1. YScPd (Pnma), (100) surface, ending in Y over Sc: r²SCAN displacement of surface yttrium atoms away from the middle of the slab -0.23 Å
2. Ga7Se10 (R32), Va_Se defect, crystallographic site 9d, x/a = 0.59, y/b = 0, z/c = 0: r²SCAN+rVV10 with HSE06 band edges (remark: further charges may be stable) number of unpaired electrons (q = 0) 0.00, number of unpaired electrons (q = -1) 1, number of unpaired electrons (q = -2) 0.00
3. 3C-SiC (F-43m), B on Si's site next to N on C's site: r²SCAN E_bind (B_Si′ + N_C• → (B_Si–N_C)×, energy released on pairing) 0.89 eV
4. (101)-oriented C10H4O4Pb surface (P-1), top layer PbO, then PbH8C19O5: r²SCAN+rVV10 specific surface energy 0.17 J/m²
5. Nd4PdO7 (P-1), (114) surface, ending in O over Nd4PdO5, from the bulk band edges: r²SCAN (remark: 4f levels left out) valence band maximum below the vacuum level 4.37 eV
6. Cd2ZnSe3 (Imm2), Se_i defect: r²SCAN+rVV10 with HSE06 band edges number of unpaired electrons (q = +2) 0.00, number of unpaired electrons (q = +1) 1, number of unpaired electrons (q = 0) 0.00
7. lanthanum pentaphosphide (P21/m), Va_La× defect, Wyckoff 2e, x = 0.12, y = 0.25, z = 0.47, lanthanum-rich growth conditions: r²SCAN energy of formation 6.19 eV
8. (10-10)-oriented C14 HfFe2 surface (P63/mmc), top layer Hf2Fe, then 2 Fe: r²SCAN work function φ 3.93 eV